First-principles data

Task: estimate the r2SCAN+rVV10 result for the reaction Al-N + NH3 → Al-NH2 + H-N of one molecule with one Al-N bond in AlN in the amorphous state (at one 2.06 Å bond picked for a low transition state, with the attacked Al bonded to 5 N, and the leaving N to 4 Al at angles of 99°, 116° and 137° to the bond, before the molecule comes) (remark: a learned potential made the glass).
Answer: net Bader charge of the aluminum atom under attack 2.43 e and q$_{Bader}$(leaving N) -2.38 e

Q: What does r2SCAN+rVV10 give for the reaction Al-O + NH3 → Al-NH2 + H-O of one molecule with one Al-O bond in Al$_2$O$_3$ in the amorphous state (at one 1.91 Å bond picked as typical, with the attacked Al bonded to 5 O, and the leaving O to 4 Al at angles of 91°, 92° and 156° to the bond, with the molecule beside it, before it reacts) (remark: a learned potential made the glass; other bonds change too; the starting state may be no true minimum)?
A: The net Bader charge of the aluminum atom under attack is 2.50 e, the q$_{Bader}$(leaving O) is -1.68 e, the partial charge (Bader) on the molecule's N is -1.32 e and the Bader charge on the transferred H atom is 0.46 e.